DFT results

crystal; symmetry; system; functional; remark; result
TiCoP; No. 62; free holes; r²SCAN + spin-orbit coupling; The undoped crystal's own electrons and holes change the coefficient by 10 μV/K or more up to 10²¹ per cm³ at 300 K, up to 10²¹ at 600 K and up to 10²¹ at 900 K, and the second set's often at heavier doping and lower temperature too. Those values, of which some even have their sign reversed, hang on the overlap, and on giving electrons and holes the same relaxation time. r2SCAN can close a real gap. HSE06 gives these bands no gap; "highest power factor over relaxation time (300 K) 7.6 ×10¹⁰ W/(m K² s); highest power factor over relaxation time (600 K) 3.9 ×10¹⁰ W/(m K² s); highest power factor over relaxation time (900 K) 1.4 ×10¹⁰ W/(m K² s)"
Ag2GeTe3; Cc; holes; HSE06 + spin-orbit coupling; -; "highest power factor over relaxation time (300 K) 4.9 ×10¹⁰ W/(m K² s); highest power factor over relaxation time (600 K) 16 ×10¹⁰ W/(m K² s); highest power factor over relaxation time (900 K) 27 ×10¹⁰ W/(m K² s)"
CaSn4Se5; No. 71; free holes; r²SCAN + spin-orbit coupling; The undoped crystal's own electrons and holes change the coefficient by 10 μV/K or more up to 10¹⁸ per cm³ at 300 K, up to 10¹⁹ at 600 K and up to 10¹⁹ at 900 K, and the second set's often at heavier doping and lower temperature too. Those values hang on the gap, and on giving electrons and holes the same relaxation time. r2SCAN usually makes a gap too narrow. HSE06 gives these bands a gap of 0.23 eV; "highest power factor over relaxation time (300 K) 5.4 ×10¹⁰ W/(m K² s); highest power factor over relaxation time (600 K) 17 ×10¹⁰ W/(m K² s); highest power factor over relaxation time (900 K) 33 ×10¹⁰ W/(m K² s)"
Cu2SnSeS2; Cmc21; electrons; HSE06 + spin-orbit coupling; -; "highest power factor over relaxation time (300 K) 4.9 ×10¹⁰ W/(m K² s); highest power factor over relaxation time (600 K) 17 ×10¹⁰ W/(m K² s); highest power factor over relaxation time (900 K) 28 ×10¹⁰ W/(m K² s)"
Cu2HgSiTe2Se2; No. 5; electron transport; r²SCAN + spin-orbit coupling; The undoped crystal's own electrons and holes change the coefficient by 10 μV/K or more up to 10¹⁸ per cm³ at 600 K and up to 10¹⁹ at 900 K, and the second set's often at heavier doping and lower temperature too. Those values hang on the gap, and on giving electrons and holes the same relaxation time. r2SCAN usually makes a gap too narrow. HSE06 gives these bands a gap of 0.76 eV; highest power factor over relaxation time (with a coefficient of at least 100 microvolt per K, 300 K) 3.9 ×10¹⁰ W/(m K² s)
BaLaCuTeS2; No. 63; electron transport; HSE06 + spin-orbit coupling; -; "highest power factor over relaxation time (300 K) 4.0 ×10¹⁰ W/(m K² s); highest power factor over relaxation time (600 K) 11 ×10¹⁰ W/(m K² s); highest power factor over relaxation time (900 K) 19 ×10¹⁰ W/(m K² s)"
HgGa4As4S; No. 160; electron transport; r²SCAN + spin-orbit coupling; The undoped crystal's own electrons and holes change the coefficient by 10 μV/K or more up to 10¹⁸ per cm³ at 900 K, and the second set's often at heavier doping and lower temperature too. Those values hang on the gap, and on giving electrons and holes the same relaxation time. r2SCAN usually makes a gap too narrow. HSE06 gives these bands a gap of 1.01 eV; highest power factor over relaxation time (with a coefficient of at least 100 microvolt per K, 900 K) 4.6 ×10¹⁰ W/(m K² s)
Ba3ThSe7; Imm2; holes; HSE06 + spin-orbit coupling; -; "highest power factor over relaxation time (300 K) 8.3 ×10¹⁰ W/(m K² s); highest power factor over relaxation time (600 K) 13 ×10¹⁰ W/(m K² s); highest power factor over relaxation time (900 K) 14 ×10¹⁰ W/(m K² s)"
Ba5SrS6; No. 12; electron transport; r²SCAN + spin-orbit coupling; -; "highest power factor over relaxation time (300 K) 11 ×10¹⁰ W/(m K² s); highest power factor over relaxation time (600 K) 28 ×10¹⁰ W/(m K² s); highest power factor over relaxation time (900 K) 48 ×10¹⁰ W/(m K² s)"
TeO2; No. 26; free holes; r²SCAN + spin-orbit coupling; -; "highest power factor over relaxation time (300 K) 11 ×10¹⁰ W/(m K² s); highest power factor over relaxation time (600 K) 25 ×10¹⁰ W/(m K² s); highest power factor over relaxation time (900 K) 37 ×10¹⁰ W/(m K² s)"
Ca7H12Cl2; No. 174; electron transport; HSE06 + spin-orbit coupling; -; "highest power factor over relaxation time (300 K) 8.4 ×10¹⁰ W/(m K² s); highest power factor over relaxation time (600 K) 24 ×10¹⁰ W/(m K² s); highest power factor over relaxation time (900 K) 34 ×10¹⁰ W/(m K² s)"
AgAl(SO4)2; No. 12; free holes; HSE06 + spin-orbit coupling; -; "highest power factor over relaxation time (300 K) 13 ×10¹⁰ W/(m K² s); highest power factor over relaxation time (600 K) 12 ×10¹⁰ W/(m K² s); highest power factor over relaxation time (900 K) 11 ×10¹⁰ W/(m K² s)"
TaVO5; No. 14; electron transport; hybrid DFT (HSE06); -; "highest power factor over relaxation time (300 K) 5.3 ×10¹⁰ W/(m K² s); highest power factor over relaxation time (600 K) 12 ×10¹⁰ W/(m K² s); highest power factor over relaxation time (900 K) 17 ×10¹⁰ W/(m K² s)"
BaY2Si3O10; No. 11; electron transport; r²SCAN + spin-orbit coupling; -; "highest power factor over relaxation time (300 K) 2.8 ×10¹⁰ W/(m K² s); highest power factor over relaxation time (600 K) 7.7 ×10¹⁰ W/(m K² s); highest power factor over relaxation time (900 K) 12 ×10¹⁰ W/(m K² s)"
MgZnPtO4; No. 74; electron transport; HSE06 + spin-orbit coupling; -; "highest power factor over relaxation time (300 K) 12 ×10¹⁰ W/(m K² s); highest power factor over relaxation time (600 K) 37 ×10¹⁰ W/(m K² s); highest power factor over relaxation time (900 K) 62 ×10¹⁰ W/(m K² s)"
Li(H2SeO3)(HSeO3); No. 7; free holes; r²SCAN + spin-orbit coupling; -; "highest power factor over relaxation time (300 K) 7.4 ×10¹⁰ W/(m K² s); highest power factor over relaxation time (600 K) 12 ×10¹⁰ W/(m K² s); highest power factor over relaxation time (900 K) 12 ×10¹⁰ W/(m K² s)"
Ag3TaTe4; No. 215; free holes; r²SCAN + spin-orbit coupling; -; highest power factor over relaxation time (with a coefficient of at least 100 microvolt per K, 300 K) 6.7 ×10¹⁰ W/(m K² s)
Al(IO3)3; No. 173; electron transport; r²SCAN + spin-orbit coupling; -; "highest power factor over relaxation time (300 K) 5.4 ×10¹⁰ W/(m K² s); highest power factor over relaxation time (600 K) 8.3 ×10¹⁰ W/(m K² s); highest power factor over relaxation time (900 K) 9.5 ×10¹⁰ W/(m K² s)"
MgHgTe2; No. 160; electron transport; r²SCAN + spin-orbit coupling; The undoped crystal's own electrons and holes change the coefficient by 10 μV/K or more up to 10¹⁸ per cm³ at 900 K, and the second set's often at heavier doping and lower temperature too. Those values hang on the gap, and on giving electrons and holes the same relaxation time. r2SCAN usually makes a gap too narrow. HSE06 gives these bands a gap of 0.74 eV; "highest power factor over relaxation time (300 K) 0.98 ×10¹⁰ W/(m K² s); highest power factor over relaxation time (600 K) 2.7 ×10¹⁰ W/(m K² s); highest power factor over relaxation time (900 K) 5.2 ×10¹⁰ W/(m K² s)"
La2N2S; No. 15; electron transport; r²SCAN + spin-orbit coupling; The undoped crystal's own electrons and holes change the coefficient by 10 μV/K or more up to 10¹⁹ per cm³ at 900 K, and the second set's often at heavier doping and lower temperature too. Those values hang on the gap, and on giving electrons and holes the same relaxation time. r2SCAN usually makes a gap too narrow. HSE06 gives these bands a gap of 1.26 eV; "highest power factor over relaxation time (300 K) 28 ×10¹⁰ W/(m K² s); highest power factor over relaxation time (600 K) 57 ×10¹⁰ W/(m K² s); highest power factor over relaxation time (900 K) 71 ×10¹⁰ W/(m K² s)"
CaLa2B10O19; No. 5; free holes; HSE06 + spin-orbit coupling; The holes are so heavy that they may hop rather than move in bands, which the calculation assumes; "highest power factor over relaxation time (300 K) 3.8 ×10¹⁰ W/(m K² s); highest power factor over relaxation time (600 K) 5.0 ×10¹⁰ W/(m K² s); highest power factor over relaxation time (900 K) 5.7 ×10¹⁰ W/(m K² s)"
Be2SnGeP4; No. 82; electron transport; r²SCAN + spin-orbit coupling; -; "highest power factor over relaxation time (with a coefficient of at least 100 microvolt per K, 300 K) 5.9 ×10¹⁰ W/(m K² s); highest power factor over relaxation time (with a coefficient of at least 100 microvolt per K, 600 K) 25 ×10¹⁰ W/(m K² s)"
BaAsS3; P21/c; electrons; r²SCAN + spin-orbit coupling; -; "highest power factor over relaxation time (300 K) 13 ×10¹⁰ W/(m K² s); highest power factor over relaxation time (600 K) 17 ×10¹⁰ W/(m K² s); highest power factor over relaxation time (900 K) 16 ×10¹⁰ W/(m K² s)"
Li2SiF6; No. 150; free holes; HSE06 + spin-orbit coupling; The holes are so heavy that they may hop rather than move in bands, which the calculation assumes; "highest power factor over relaxation time (300 K) 8.4 ×10¹⁰ W/(m K² s); highest power factor over relaxation time (600 K) 6.9 ×10¹⁰ W/(m K² s); highest power factor over relaxation time (900 K) 5.8 ×10¹⁰ W/(m K² s)"
SiTe2; No. 122; electron transport; r²SCAN + spin-orbit coupling; The undoped crystal's own electrons and holes change the coefficient by 10 μV/K or more up to 10¹⁸ per cm³ at 900 K, and the second set's often at heavier doping and lower temperature too. Those values hang on the gap, and on giving electrons and holes the same relaxation time. r2SCAN usually makes a gap too narrow. HSE06 gives these bands a gap of 1.35 eV; "highest power factor over relaxation time (300 K) 5.8 ×10¹⁰ W/(m K² s); highest power factor over relaxation time (600 K) 16 ×10¹⁰ W/(m K² s); highest power factor over relaxation time (900 K) 27 ×10¹⁰ W/(m K² s)"
TmAgTe2; P-421m; holes; r²SCAN + spin-orbit coupling; The undoped crystal's own electrons and holes change the coefficient by 10 μV/K or more up to 10¹⁸ per cm³ at 900 K, and the second set's often at heavier doping and lower temperature too. Those values hang on the gap, and on giving electrons and holes the same relaxation time. r2SCAN usually makes a gap too narrow. In the DFT code and without spin-orbit coupling, HSE06 gives these bands a gap of 1.40 eV; "highest power factor over relaxation time (300 K) 5.5 ×10¹⁰ W/(m K² s); highest power factor over relaxation time (600 K) 21 ×10¹⁰ W/(m K² s); highest power factor over relaxation time (900 K) 44 ×10¹⁰ W/(m K² s)"
NbBr4; No. 12; electron transport; r²SCAN + spin-orbit coupling; The undoped crystal's own electrons and holes change the coefficient by 10 μV/K or more up to 10¹⁸ per cm³ at 900 K, and the second set's often at heavier doping and lower temperature too. Those values hang on the gap, and on giving electrons and holes the same relaxation time. r2SCAN usually makes a gap too narrow. HSE06 gives these bands a gap of 1.75 eV; "highest power factor over relaxation time (300 K) 6.0 ×10¹⁰ W/(m K² s); highest power factor over relaxation time (600 K) 11 ×10¹⁰ W/(m K² s); highest power factor over relaxation time (900 K) 12 ×10¹⁰ W/(m K² s)"
AuInSe2; No. 121; electron transport; HSE06 + spin-orbit coupling; -; "highest power factor over relaxation time (300 K) 6.1 ×10¹⁰ W/(m K² s); highest power factor over relaxation time (600 K) 19 ×10¹⁰ W/(m K² s); highest power factor over relaxation time (900 K) 31 ×10¹⁰ W/(m K² s)"
SmCuSn; No. 186; electron transport; hybrid DFT (HSE06); -; "highest power factor over relaxation time (300 K) 2.2 ×10¹⁰ W/(m K² s); highest power factor over relaxation time (600 K) 8.3 ×10¹⁰ W/(m K² s); highest power factor over relaxation time (900 K) 15 ×10¹⁰ W/(m K² s)"
MgS; R3m; electrons; r²SCAN + spin-orbit coupling; -; "highest power factor over relaxation time (300 K) 2.2 ×10¹⁰ W/(m K² s); highest power factor over relaxation time (600 K) 6.1 ×10¹⁰ W/(m K² s); highest power factor over relaxation time (900 K) 13 ×10¹⁰ W/(m K² s)"
BiTiNbO6; P1; electrons; r²SCAN + spin-orbit coupling; -; "highest power factor over relaxation time (300 K) 8.4 ×10¹⁰ W/(m K² s); highest power factor over relaxation time (600 K) 16 ×10¹⁰ W/(m K² s); highest power factor over relaxation time (900 K) 18 ×10¹⁰ W/(m K² s)"
ScWN3; No. 11; free holes; HSE06 + spin-orbit coupling; -; "highest power factor over relaxation time (300 K) 14 ×10¹⁰ W/(m K² s); highest power factor over relaxation time (600 K) 31 ×10¹⁰ W/(m K² s); highest power factor over relaxation time (900 K) 46 ×10¹⁰ W/(m K² s)"